First-principles data

| Formula | Symmetry | System | Method | net spin moment [μB/atom] |
|---|---|---|---|---|
| CrNiSe2 | P-3m1 | under 2.5 GPa pressure | HSE06 | 0.50 |
| Ti2MnOs | Fm-3m | at 4.5 GPa | PBEsol | 0.11 |